{"compound": "Ru3Rh2Al5", "space_group": "P4/mmm", "system": "-1% biaxial strain in the (100) plane", "method": "SevenNet-0 (machine-learned potential)", "energy relative to the unstrained structure [meV/atom]": 2.086, "mean in-plane stress (negative in compression) [GPa]": -2.353}
{"compound": "MgHg2SeTe2", "space_group": "P3m1", "system": "+1.5% shear strain between [0001] and [11-20]", "method": "PET-OMAD-S+D3(BJ) (machine-learned potential)", "energy relative to the unstrained structure [meV/atom]": 0.197, "shear component of the stress tensor [GPa]": 0.137}
{"compound": "HfSi3O8", "space_group": "C2, No. 5", "system": "+0.8% [001] uniaxial strain", "method": "PET-OMAD-S (machine-learned potential)", "energy relative to the unstrained structure [meV/atom]": 0.125, "axial stress under uniaxial loading (tensile positive) [GPa]": 0.287}
{"compound": "ordered Hf0.25Zr0.75N", "space_group": "C2/m, No. 12", "system": "-3% [100] uniaxial strain, lateral dimensions fixed", "method": "PET-MAD-S 1.6 (machine-learned potential)", "energy relative to the unstrained structure [meV/atom]": 12.17, "axial stress under uniaxial loading (tensile positive) [GPa]": -11.04}